First-principles data

[HSE06 hybrid DFT] Zr3TiN (R-3m), Hf substituting for Ti, 1 in 7: substitutional energy = 0.00 eV
[r2SCAN meta-GGA] tetragonal Ag4SiO4 (P4_2/n), In substitutional on Si, 1 out of 4: substitutional energy = 5.83 eV